DFT results

At the r2SCAN level, tetragonal As1 Nb1 (I41md) ((110)-plane biaxial strain: +1%) shows a lowest optical phonon at the zone centre (negative if imaginary) of 144.9 cm⁻¹.